Calculated properties

- cell of 16 SrO formula units in the NaCl structure with 4 Mg substituting for Sr, one quasi-random cell, stress-free: HSE06 on r2SCAN+rVV10 geometries (remark: not checked against measurements) ΔE<sub>mix</sub> vs. 0.75 SrO + 0.25 MgO, both rock salt 303.8 meV per formula unit